* plasma-free ALD of Rh on Rh(211) with (ethylcyclopentadienyl)(1,3-cyclohexadiene)Rh(I) dosed first and H2 second, doses: 10 Pa for 2 s then 100 Pa for 10 s, with 5 s purges, chd: 1,3-cyclohexadiene: a mean-field microkinetic model on r²SCAN+rVV10//rev-vdW-DF2 (worse than guessing on published processes) (remark: this model missed its lab check; every site acts as a step edge in the model; the precursor already loosens a ligand as it lands; the model has no sink for the precursor's carbon, so any that stays limits growth; the slab's lower magnetic state isn't used; no growth of Rh; that may be false, as this functional puts deposition too far uphill) net Rh atom uptake per ALD cycle at 100 °C 0.011 atoms/nm², net Rh atom uptake per ALD cycle at 200 °C 0.00 atoms/nm², net Rh atom uptake per ALD cycle at 300 °C 0.047 atoms/nm²